Computed values

Formula; Symmetry; System; Functional; Remark; Result
AsGeSe; Pnna, #52; cobalt in an interstitial position (Coᵢ); HSE06; "a lower state may be missing; less sure for a partly filled d or f shell; this method missed its lab check"; "double donor level (2+/+) above Ev 0.86 eV; double donor level (2+/+) below Ec 1.45 eV; transition level (+/−) above Ev 1.98 eV; transition level (+/−) below Ec 0.33 eV"
2H-MoSe₂; -; substitutional aluminum impurity at the molybdenum site (AlMo); DD-RSH-CAM; this method missed its lab check; "acceptor level (0/−) above Ev 0.51 eV; acceptor level (0/−) below Ec 0.87 eV; double acceptor level (−/2−) above Ev 0.92 eV; double acceptor level (−/2−) below Ec 0.46 eV"
rhombohedral Sb2Te3; R-3m; Ru on Sb's site; HSE06 + a hydrogenic model with r²SCAN's band mass; "an unsure finite-size correction; spin-orbit coupling matters here, and is left out; less sure for a partly filled d or f shell; this method missed its lab check"; "acceptor level (0/−) above Ev 0.00 eV; acceptor level (0/−) below Ec 0.43 eV"
Pt_S point defect in suspended monolayer 1T-PtS₂; -; -; dielectric-dependent range-separated hybrid r²SCAN; such values missed their lab check; "donor level (+/0) above Ev 0.11 eV; donor level (+/0) below Ec 3.05 eV; absolute (+1/0) transition level (vacuum level = 0) -7.16 eV"
interstitial O in amorphous In-Ga oxide (In:Ga = 1:1); -; at a site where it rests at charge 0 as a peroxide ion, with O bonded to Ga at 1.96 Å, Ga at 2.01 Å, and O bonded to Ga at 1.89 Å; r²SCAN; "a learned potential made the glass; not checked against measurements, and a related check on crystals missed; one site in one model"; transition level (0/2−) above Ev 0.77 eV
alpha-GeTe; R3m; interstitial Cl; DD-RSH-CAM + a hydrogenic model with r²SCAN's band mass; "a lower state may be missing; the guest may have taken a host atom's site; spin-orbit coupling matters here, and is left out; this method missed its lab check"; "acceptor level (0/−) above Ev 0.00 eV; acceptor level (0/−) below Ec 0.55 eV"
alpha-quartz SiO2; P3221; interstitial P; DD-RSH-CAM; "a lower state may be missing; the host's gap may be too wide; this method missed its lab check"; "acceptor level (0/−) above Ev 7.60 eV; acceptor level (0/−) below Ec 3.32 eV"
ordered Sc₀.₁₂₅Al₀.₈₇₅N; Cm, #8; carbon in an interstitial position (Cᵢ), an ordered alloy; r²SCAN with HSE06 band edges; "a lower state may be missing; the host's gap may be too narrow"; "double acceptor level (−/2−) above Ev 4.15 eV; double acceptor level (−/2−) below Ec 1.19 eV"
Al on Sn's site in free-standing monolayer 1T-SnS2; -; -; r²SCAN+rVV10 + SOC; such values missed their lab check; "double donor level (2+/+) above Ev -0.29 eV; double donor level (2+/+) below Ec 2.24 eV; absolute (+2/+1) transition level (vacuum level = 0) -7.40 eV; transition level (+/−) above Ev 0.61 eV; transition level (+/−) below Ec 1.35 eV; absolute (+1/-1) transition level (vacuum level = 0) -6.50 eV"
wurtzite GaN; P63mc; interstitial Co, net spin 3 μB at charge +2 and 2 μB at charge +1; HISS; this method missed its lab check; "double donor level (2+/+) above Ev 1.40 eV; double donor level (2+/+) below Ec 2.66 eV"
As₂Se₃; C2/m, #12; substitutional phosphorus impurity at the arsenic site (PAs), on the 4i site with 3 Se neighbours at a mean 2.47 Å; HSE06; "a charge may not be stable; the carriers may be the host's own; this method missed its lab check"; "transition level (2−/4−) above Ev 0.94 eV; transition level (2−/4−) below Ec 0.08 eV"
intralayer interstitial Ti_i in unsupported monolayer InSe; -; -; r²SCAN+rVV10 + SOC; "the same atoms are lower as another defect; such values missed their lab check"; "donor level (+/0) above Ev 0.97 eV; donor level (+/0) below Ec 1.08 eV; absolute (+1/0) transition level (vacuum level = 0) -5.27 eV; acceptor level (0/−) above Ev 1.81 eV; acceptor level (0/−) below Ec 0.24 eV; absolute (0/-1) transition level (vacuum level = 0) -4.43 eV"
in-plane O_Te + V_Te pair in a suspended 2H-MoTe₂ monolayer; -; -; r²SCAN+rVV10 + SOC; such values missed their lab check; "donor level (+/0) above Ev -0.36 eV; donor level (+/0) below Ec 1.40 eV; absolute (+1/0) transition level (vacuum level = 0) -5.31 eV; acceptor level (0/−) above Ev 0.78 eV; acceptor level (0/−) below Ec 0.25 eV; absolute (0/-1) transition level (vacuum level = 0) -4.16 eV"
a vacancy of Ge in free-standing monolayer GeSe (puckered); -; -; rev-vdW-DF2; "a carrier spreads over the cell; one charge is never the lowest in HSE06 (negative U); such values missed their lab check"; "acceptor level (0/−) above Ev 0.20 eV; acceptor level (0/−) below Ec 0.99 eV; absolute (0/-1) transition level (vacuum level = 0) -4.51 eV"
baddeleyite-type HfO₂; -; carbon in an interstitial position (Cᵢ), in its lowest form at each charge; DD-r²SCAN; not checked against measurements; "double donor level (2+/+) above Ev 3.90 eV; rate of change with pressure of ET − EV for the (+2/+1) level -7 meV/GPa; pressure coefficient of the (+2/+1) transition level relative to the conduction band, as depth below the CBM 15 meV/GPa"
hexagonal La2O3; P-3m1; Zn on La's site, net spin 1 μB at charge -2 and 0 μB at charge -3; r²SCAN; "one charge is never the lowest (negative U); this method missed its lab check"; "triple acceptor level (2−/3−) above Ev 3.64 eV; triple acceptor level (2−/3−) below Ec 0.58 eV"